[MACE-MPA-0 (machine-learned potential)] Ti₂GeO₆(010) slab in C2/c, 12.3 Å film: surface energy = 1.41 J/m2
[GGA-PBEsol] RuAsSe(001) slab in P2₁/c, 5.7 Å film: surface energy = 1.00 J/m2
[MACE-MPA-0 (machine-learned potential)] SnAu₂In₂(0001) slab in P3̄m1, 12.8 Å film: surface energy = 0.29 J/m2
[r²SCAN] CoMoTaTi(110) slab in F4̄3m, 6.5 Å film: surface energy = 2.75 J/m2